First-principles data

We ran ωB97X-D3(BJ) on gaseous Si2H5(NiPr2) (name: (diisopropylamino)disilane) and found that its greatest internuclear distance among the silicon–hydrogen bonds is 1.492 Å and its Si–Si distance is 2.340 Å.